Calculated properties

compound  symmetry  system  method  remark  result
rhombohedral InNbO3  R-3  sheet, 2 layers  DFT (LDA)  -  computed minimum direct energy gap 1.368 eV
Pt8In  I4/mmm  (100) surface, 8.4 Å film  DFT-PBEsol  -  E_surf 2.3 J/m²
hexagonal ordered TaAs0.4P0.6  P-6m2  substitutional Al on the As site, 1 in 6  rev-vdW-DF2  doubtful: it includes the strain energy of another functional's geometry  ΔE_sub 2.4 eV
tetragonal Pt4RuW5  P4/mmm  (110) slab, 7.7 Å film  DFT-r2SCAN  -  mean distance to the closest neighbouring atom 2.625 Å; separation of the film's two opposite outermost atomic planes 5.816 Å; shortest interatomic distance 2.563 Å
YCu4  I4/mmm  -  DFT (LDA)  -  N(E) within ~0.4 eV of EF 0.445 states/eV per atom
tetragonal Al2Ir2La  P4/nmm  (100) slab, 8.5 Å film  optB88-vdW  -  N(E) within ~0.2 eV of EF 0.594 states/eV per atom
monoclinic BiTi3  C2  neutral interstitial Ti, 32-atom cell  r2SCAN+D3(BJ)  -  N(E) within ~0.4 eV of EF 1.008 states/eV per atom
Au7Ag2In2  C2/m  -  DFT-PBEsol  -  N(E) within ~0.4 eV of EF 0.301 states/eV per atom
triclinic Re2SSe2Te  P-1  sheet, 1 layer  r2SCAN+D3(BJ)  -  CBM depth below vacuum 3.9 eV
rhombohedral AlAu4MgZn2  R-3m  substitutional Ge on the Al site, 1 in 4  vdW-DF2  -  N(E) within ~0.4 eV of EF 0.267 states/eV per atom
orthorhombic As2In3Sb  Cmc21  (110) slab, 13.0 Å film  MACE-MPA-0 (machine-learned potential)  -  E_surf 0.4 J/m²
trigonal ordered Hf0.5Ti0.5N  P-3m1  (10-10) slab, 6.2 Å film  DFT-r2SCAN  -  N(E) within ~0.2 eV of EF 0.482 states/eV per atom